HSE06+D3 predicts that tetragonal cobalt(II) fluoride (CoF2) (P4_2/mnm, tetragonal) (remark: D3 may have made this false; near a switch in D3) has a rigidity modulus μ of the isotropic aggregate of 32.8 GPa, an orientation-averaged Young's modulus of 89.9 GPa, an isotropic Poisson's ratio of 0.369, an elastic modulus C11 of 124 GPa, an elastic modulus C12 of 111 GPa and an elastic modulus C13 of 90.5 GPa. When it is measured, the shear modulus is 39.22 GPa (rutile, 298 K, Hill average from single-crystal elastic constants, resonance) and the Poisson's ratio is 0.347 (rutile, 298 K, Hill average from single-crystal elastic constants, ultrasonic pulse).